1. Li2Zn3O4 (space group P-4m2, tetragonal): r2SCAN meta-GGA density 4.82 g/cm³, energy above competing phases 54 meV/atom, cohesive energy 3.81 eV/atom
2. ErIr2Pt (space group P4/mmm, tetragonal): GGA-PBEsol density 19.44 g/cm³, energy above competing phases 126 meV/atom, states at Fermi level 0.75 per eV per atom
3. B1 TiC: r2SCAN meta-GGA density 4.91 g/cm³, energy above competing phases -48 meV/atom, cohesive energy 7.13 eV/atom, states at Fermi level 0.12 per eV per atom; vs observed: density = 4.9 g/cm³ (whisker), cohesive energy = 328 kcal/mol
4. Tl5Pb2Cd6Te5F11 (space group P-4m2, tetragonal), spin polarization neglected: r2SCAN+rVV10 density 7.06 g/cm³, cohesive energy 3.23 eV/atom
5. Hf6BeGe2 (space group P-62m, hexagonal): r2SCAN meta-GGA density 11.98 g/cm³, energy above competing phases 16 meV/atom, cohesive energy 6.02 eV/atom, states at Fermi level 0.84 per eV per atom
6. TiVWB6 (space group P-6m2, hexagonal): r2SCAN meta-GGA density 7.69 g/cm³, energy above competing phases 68 meV/atom, cohesive energy 6.74 eV/atom, states at Fermi level 0.34 per eV per atom
7. Hf2SiB (space group I41md, tetragonal): r2SCAN meta-GGA density 11.09 g/cm³, energy above competing phases 169 meV/atom, cohesive energy 6.66 eV/atom, states at Fermi level 0.32 per eV per atom
8. Ti3P (space group Cmcm): GGA-PBEsol density 4.82 g/cm³, energy above competing phases 35 meV/atom, states at Fermi level 0.90 per eV per atom; vs observed: Ti3P (P42/n): density = 4.64 g/cm³ (X-ray)
9. Sr2La10Ga10HfSiO36 (space group P3): r2SCAN meta-GGA density 7.15 g/cm³, energy above competing phases 32 meV/atom, cohesive energy 6.10 eV/atom
10. V4N (space group P3121): r2SCAN meta-GGA density 6.19 g/cm³, energy above competing phases 111 meV/atom, cohesive energy 5.25 eV/atom, states at Fermi level 0.83 per eV per atom
11. FeNi3Si8 (space group Pm-3m, cubic): r2SCAN meta-GGA density 4.95 g/cm³, energy above competing phases -30 meV/atom, cohesive energy 5.03 eV/atom, states at Fermi level 0.17 per eV per atom
12. La2ZrO5 (space group Pnma): r2SCAN meta-GGA density 5.95 g/cm³, energy above competing phases 20 meV/atom, cohesive energy 7.21 eV/atom
13. TaOs4Al3 (space group Im-3m, cubic): r2SCAN meta-GGA density 14.99 g/cm³, energy above competing phases 49 meV/atom, cohesive energy 6.92 eV/atom, states at Fermi level 0.60 per eV per atom
14. Fe11Co7Al2 (space group P4/mmm, tetragonal): r2SCAN meta-GGA density 7.80 g/cm³, energy above competing phases 18 meV/atom, states at Fermi level 0.34 per eV per atom
15. WTe3O12 (space group P-1): r2SCAN+rVV10 density 6.81 g/cm³, energy above competing phases 10 meV/atom, cohesive energy 4.46 eV/atom
16. BeZnGa4SnGeP8 (space group Pmn21): r2SCAN meta-GGA density 4.09 g/cm³, energy above competing phases 23 meV/atom, cohesive energy 3.57 eV/atom